DFT results

wurtzite AlN in P63mc, W on Al's site, charge +1, spin 1, about C3v symmetry, nucleus: Al with 4 N at 1.86 to 1.92 Å, 2.96 Å from the atom with the most spin, mean of 3 alike | r2SCAN on HSE06 geometries | aluminum-27 nuclear quadrupole coupling eQV_zz/h 5.88 MHz | integrated spin magnetization in the atom's Voronoi volume 0.015 electrons